Calculated properties

Within LAK on r2SCAN geometries, AlN (P63mc) with Ge on 2.78% of the Al sites (1.3×10²¹ cm⁻³) (periodic array of neutral dopants, at the undoped r2SCAN lattice, no spin-orbit coupling) (remark: not checked against measurements) is found to have a calculated mean energy of the minority-spin Ge s level in the gap (above the valence band edge) of 5.16 eV, a calculated bottom of the minority-spin Ge s level in the gap (above the valence band edge) of 4.83 eV, a calculated top of the minority-spin Ge s level in the gap (above the valence band edge) of 5.29 eV, a filling of the minority-spin Ge s level in the gap of 0.0 % and a share on Ge of the minority-spin Ge s level in the gap of 34 %.